Computed values

## BaPtZn$_3$ (space group I4mm)
DFT (LDA) results
density of states within about 0.2 eV of the Fermi level: 0.471 states/eV per atom

## Cs$_2$KNiF$_6$ (110) (space group Fm$\bar{3}$m), 9.4 Å film
DFT (r2SCAN) results
density of states within about 0.2 eV of the Fermi level: 0.258 states/eV per atom
spin polarisation near the Fermi level: 28.09 %
largest spin moment on one atom: 2.061 μB

## Ta$_2$Pt$_4$Ni$_3$ (space group C2/m)
DFT-PBEsol results
density of states within about 0.2 eV of the Fermi level: 0.758 states/eV per atom
shear modulus (Hill average): 104.6 GPa
Young's modulus (Hill average): 278.1 GPa
Poisson's ratio (Hill average): 0.329
longitudinal speed of sound in a polycrystal: 4.840 km/s
transverse speed of sound in a polycrystal: 2.444 km/s

## MnFe$_6$Al$_5$ (010) (space group Cmmm), 6.0 Å film
SCAN+rVV10 results
density of states within about 0.2 eV of the Fermi level: 0.586 states/eV per atom
spin polarisation near the Fermi level: -36.58 %
largest spin moment on one atom: 2.403 μB